Relaxed structures from a DFT study of the gas-phase abstraction SiH(N(CH3)2)3 + O → Si(N(CH3)2)3 + OH

They can include metastable forms and fragments. Learned potentials proposed many of the starting structures.

The products' complex (6 C, 19 H, 3 N, 1 O and 1 Si atoms, triplet), relaxed in ωB97X-D3(BJ):
30
pbc="F F F"
C 0.685 1.048 -2.066
H -0.068 0.917 -2.867
H 0.289 1.784 -1.354
H 1.601 1.461 -2.528
N 0.958 -0.208 -1.389
C 1.481 -1.246 -2.255
H 2.427 -0.931 -2.736
H 0.768 -1.505 -3.061
H 1.687 -2.159 -1.675
Si 0.617 -0.485 0.272
H -2.033 0.468 0.002
N -1.035 -1.063 0.491
C -1.415 -1.548 1.817
H -1.193 -2.624 1.939
H -2.495 -1.398 1.987
H -0.867 -1.002 2.6
C -1.628 -1.875 -0.57
H -1.354 -1.468 -1.553
H -2.728 -1.861 -0.484
H -1.3 -2.931 -0.524
N 0.754 0.997 1.136
C 2.051 1.651 1.175
H 2.452 1.706 2.205
H 2.776 1.1 0.557
H 1.985 2.683 0.781
C -0.248 1.671 1.937
H 0.032 1.695 3.008
H -0.375 2.717 1.601
H -1.225 1.178 1.853
O -2.598 1.231 -0.302
